DFT results

compound & space group & functional & reflectivity (450 nm) [%] & reflectivity (550 nm) [%] & reflectivity (633 nm) [%] & reflectivity (650 nm) [%] \\
\hline
rhombohedral Mg2Pd4BiSb & R-3m & r²SCAN & 53 & 50 & 49 & 48 \\
ScZn11Ga & C2/m & r²SCAN & 71 & 69 & 66 & 65 \\